| Compound | System | Theory | Remark | Result |
|---|---|---|---|---|
| Si dangling bond with mixed back-bonding (two O, one Si) near SiO2-covered Si(001), model 2 | 0.9 Å into the amorphous SiO2 from interface 1 | r²SCAN | one site in one model; one charge is only metastable; a nearby site is lower; a lower state of another sort isn't counted; the same calculation in HSE06 missed its lab check | transition level above valence band of Si (0/-1) 1.05 eV |
| H interstitial near the Si(001) interface with HfO2 | 7.9 Å into the Si from interface 2, the lower (001) face of Si against HfO2, bonded to 2 Si at charge +1, bonded to 1 Si at charge -1 | TASK | one site in one model; its depth differs with its charge; the same calculation in HSE06 missed its lab check | transition level above valence band of Si (+1/-1) 0.65 eV |
| trivalent silicon defect bonded to three Si atoms near the interface of HfO2/SiO2 on Si(001) | 0.7 Å into the Si from interface 4, the lower (001) face of Si against SiO2 | HSE | one site in one model; this method failed its lab check | transition level above valence band of Si (0/-1) 0.78 eV; transition level below conduction band of Si (0/-1) 0.35 eV; transition level above valence band of amorphous HfO2 (0/-1) 4.00 eV; transition level below conduction band of amorphous HfO2 (0/-1) 1.56 eV; transition level above valence band of amorphous SiO2 (0/-1) 4.55 eV; transition level below conduction band of amorphous SiO2 (0/-1) 2.92 eV |
| interstitial H near the interfaces of Hf0.5Zr0.5O2 on an interfacial SiO2 layer on Si(001) | 2.8 Å into the amorphous SiO2 from interface 3, the second interface of SiO2 with Hf0.5Zr0.5O2, bonded to 1 O at charge +1, bonded to 1 Hf at charge -1 | TASK | one site in one model; the same calculation in HSE06 missed its lab check | transition level above valence band of Si (+1/-1) 0.19 eV |
| H interstitial near the Si(001) interface with Si3N4 | 1.3 Å into the amorphous Si3N4 from interface 2, bonded to 1 N at charge +1, bonded to 1 Si at charge -1 | r²SCAN | one site in one model; one charge is only metastable; a lower state of another sort isn't counted; the defect moves or rebonds away from this site; the same calculation in HSE06 missed its lab check | transition level above valence band of Si (+1/0) 2.40 eV |
| H interstitial near the Si(001) interface with Si4O5N2 | 0.1 Å into the Si from interface 1, bonded to 1 N at charge +1, bonded to 1 Si at charge -1 | HSE | one site in one model; a metastable level; this method missed its lab check | transition level above valence band of Si (0/-1) 0.80 eV; transition level below conduction band of Si (0/-1) 0.32 eV; transition level above valence band of amorphous Si4O5N2 (0/-1) 3.30 eV; transition level below conduction band of amorphous Si4O5N2 (0/-1) 2.71 eV |
| a Si dangling bond (backed by three Si) near the interface of Si2N2O on Si(001) | 1.0 Å into the Si from interface 2 | HSE | one site in one model; this method failed its lab check | transition level above valence band of Si (0/-1) 0.93 eV; transition level below conduction band of Si (0/-1) 0.20 eV; transition level above valence band of amorphous Si2N2O (0/-1) 2.71 eV; transition level below conduction band of amorphous Si2N2O (0/-1) 2.30 eV |
| H interstitial near the Si(001) interface with Al2O3 | 1.5 Å into the amorphous Al2O3 from interface 2, the lower (001) face of Si against Al2O3, bonded to 1 O at charge +1, bonded to 1 Si at charge -1 | HSE | one site in one model; its depth differs with its charge; this method missed its lab check | transition level above valence band of Si (+1/-1) 0.92 eV; transition level below conduction band of Si (+1/-1) 0.21 eV; transition level above valence band of amorphous Al2O3 (+1/-1) 4.22 eV; transition level below conduction band of amorphous Al2O3 (+1/-1) 1.21 eV |